Simulation summary

the gas-phase reaction MgCp2(AsH3) → MgCp2 + AsH3 | PBE0-D3(BJ) (remark: a ligand is only loosely held) | interatomic distance from magnesium to the arsenic atom of the leaving ligand in the reactant 5.605 Å | total Wiberg-Mayer bond index to the leaving ligand 0.00 | net Bader charge on the leaving group in the reactant -0.01 e | vertical bond dissociation energy, electronic energy only 12 kJ/mol